First-principles data

In₄PNSb₂ in No. 160 / r²SCAN / cell volume per atom: 27.4 A^3/atom